At the DFT-PBEsol level, the band of the rock of CH3 bonded to Si (the 2nd highest in wavenumber of 3 such; one mode per cell) at the reacting site after the step O-H* + O-SiMe2(NMe2)* → (O)2SiMe2* + HNMe2 (earlier: SiMe2(NMe2)2 binds at O-H and loses NMe2 as HNMe2) on a-SiO2 surface at a coverage of 4.1 OH/nm² (cell area 1.5 nm²) (remark: not checked against measurements; one small patch, and a learned potential made the glass; the product may have lower forms) shows an IR intensity per cell from the dynamic dipole normal to the surface of 0.0 km/mol.